compound, symmetry, system, theory, remark, result
polar orthorhombic (Pca21) Hf0.5Zr0.5O2 with K on 6.25% of the cation sites and compensating vacancies on 4.69% of the O sites, -, "unstressed, one Hf15Zr15K2O61 SQS, uniform polarization inversion, polar → tetragonal → reversed polar", HSE06 on r²SCAN+rVV10 geometries, not checked against measurements; a more distorted form of the stress-free polar phase is lower; the tetragonal structure is distorted; the reversed state isn't stable, barrier to reach the tetragonal phase 23.6 meV per formula unit
aqueous cleavage of the Si-O bond of SiF3-OSi(CH3)3 (a cluster model of a silylated oxide or low-k film) by water, -, "in neat water with 3 additional explicit waters, associative route", ωB97M-V/C-PCM//B3LYP-D4, this method missed its lab check; the change with temperature is unreliable, "log10 of the Eyring rate per bond in s⁻¹ (80 °C, in pure water) 4.6; log10 of the Eyring rate per bond in s⁻¹ (160 °C, in pure water) 4.5"
bare rutile GeO2(110), -, "ordered monolayer of the amine C8H19N (R-NH2 → RNH2*, R = octyl), 4.2 molecules per nm², 3 per cell", r²SCAN+rVV10 on rev-vdW-DF2 geometries, not checked against measurements; sensitive to the slab's thickness; not every molecule is bonded to the surface, "reaction energy per molecule (from the uncoated surface and the gas, negative if favourable) -2.08 eV"
α-AlF3 (01-12) surface with one additional AlF3 unit on it, -, "ligand transfer F* + AlCl(CH3)2 → CH3* + AlFCl(CH3), which hands CH3 to the added Al atom (originally bonded to 5 F; already with 1 CH3 in place of as many F), cell area 1.92 nm²", r²SCAN+rVV10, -, length of the new C-Al bond in the product 1.93 Å
reaction in water of the HF2⁻ anion with the silicon nitride model compound Si(NH2)3-NH2 to break the Si–N bond, -, "4 additional explicit water molecules, 1 M etchant, associative mechanism", ωB97M-V/C-PCM//B3LYP-D4, this method missed its lab check; the change with temperature is unreliable; ωB97M-V's Si-N barriers are far below those from measured etch rates, "log10 of the Eyring rate per bond in s⁻¹ (80 °C, 1 mol/L of etchant) 3.7"
Zn interstitial near the amorphous Al2O3/amorphous InGa3Zn2O8 interface, -, "1.6 Å into the amorphous Al2O3 from interface 2, bonded to 4 O at charge +2", HSE06, one site in one model, "net spin moment (charge state +2) 0.00 μB; length of the Zn atom's shortest bond, to O (charge state +2) 1.997 Å; intrinsic atomic orbital (IAO) charge of the Zn atom (charge state +2) 1.56 e"
zinc blende AlN with B on 12.5% of the cation sites and La on 12.5% of the cation sites, -, "stress-free, one quasi-random Al36B6La6N48 cell", HSE06 on r²SCAN+rVV10 geometries, not checked against measurements, energy relative to the wurtzite phase 44.7 meV per formula unit
an O vacancy with added 2 F near the interface of amorphous HfO2 on amorphous Al2O3, -, 0.1 Å into the amorphous Al2O3 from interface 1, HSE06, one site in one model; shallow levels aren't counted; includes a wider rearrangement of the stack; its depth differs with its charge, stable charge with the Fermi level at the VBM of amorphous HfO2 2 e; stable charge with the Fermi level at the CBM of amorphous HfO2 0.00 e
"monoclinic-phase ZrO2(-111) after hydroxylation, with 2.3 nm⁻² terminal OH, 2.3 nm⁻² bridging OH and 2.3 nm⁻² H2O", -, "etch step HF(g) → F (on 1 Zr) + H (on 1 O) (HF splitting its H-F bond, starting over Zr and O), in-plane cell area of 1.33 nm²", r²SCAN+rVV10, charges from the smooth valence density, Bader charge of the reacting Zr atom at the transition state 2.68 e; Bader charge of the reacting O atom at the transition state -1.37 e; Bader charge of the reacting F atom at the transition state -0.80 e; Bader charge of the reacting H atom at the transition state 0.69 e
amorphous Ga-Zn oxide (Ga:Zn = 5:1), -, "O atom (bonded to 2 Ga and 1 Zn; 2.99 Å from the defect) at an O vacancy (charge +2; the missing O was bonded to 3 Ga; nearest metals Ga at 2.0 Å, Ga at 2.2 Å, Ga at 2.2 Å, Ga at 3.1 Å and Ga at 3.6 Å)", r²SCAN, "not checked against measurements; a learned potential made the glass; without the cell's charged background, about 0.2 eV higher per unit of positive charge; with the core hole its sign may differ", initial-state O 1s binding-energy shift (relative to its element's mean in the defect-free film) -0.33 eV; initial-state O 1s binding-energy shift (relative to the same atom without the defect) -0.37 eV
Ti2AlC, P63/mmc, W migration by the interstitial mechanism, RPBE on r²SCAN geometries, "not checked against measurements; a lower, disordered structure isn't counted", "energy of the true interstitial above the lowest form, where it takes a host atom's site 0.07 eV"
Pt, Fm-3m, "(7 -1 1) surface, unreconstructed, vicinal to (100)", LDA on rescaled PBEsol geometries, not checked against measurements, work function 6.0 eV